CrFLi2O2 (P-3m1, trigonal), neutral interstitial O (O_i), 24-atom cell; DFT (PBEsol) (remark: not the ground state); total spin magnetic moment of the cell 12 μ_B; maximum site-projected spin moment 2.517 μ_B
anticotunnite Li2O, P dopant on an O site (PO), 25% P; HISS (remark: doubtful); total spin magnetic moment of the cell 0.500 μ_B; maximum site-projected spin moment 0.338 μ_B
TiClI2 (Cmcm), neutral I vacancy, 32-atom cell; r2SCAN+D3(BJ) (remark: doubtful); total spin magnetic moment of the cell 9 μ_B
Al3PAs2 (I-4m2), neutral H interstitial, 30-atom cell; AM05 (remark: doubtful); total spin magnetic moment of the cell 0.407 μ_B; maximum site-projected spin moment 0.038 μ_B
ordered CdS0.75Te0.25 (R3m, rhombohedral), As dopant on a S site (AsS) (site 2 of 3), 1 in 12; r2SCAN+rVV10 (remark: doubtful: the moment doesn't fit the electron count, so bands are partly filled on this k-mesh); total spin magnetic moment of the cell 0.556 μ_B; maximum site-projected spin moment 0.070 μ_B
TaRhCuGa (F-43m), neutral Ga-on-Cu antisite, 32-atom cell; HSE06 hybrid DFT (remark: doubtful); total spin magnetic moment of the cell 0.250 μ_B; maximum site-projected spin moment 0.025 μ_B
Ca2MgS3 (P-3m1, trigonal), Li dopant on a Mg site (LiMg), 1 in 4; r2SCAN+D3(BJ) (remark: doubtful); total spin magnetic moment of the cell 0.000 μ_B; maximum site-projected spin moment 0.000 μ_B
AgCl6KRu (P312, trigonal), Se dopant on a Cl site (SeCl), 16.7% Se; LMBJ; total spin magnetic moment of the cell 1 μ_B; maximum site-projected spin moment 0.971 μ_B